Simulation summary

When BaWN3 [P1, triclinic] is calculated with HSE, the computed largest energy gap near the Fermi level is 1.775 eV and the computed energy gap between occupied and unoccupied states is 1.775 eV.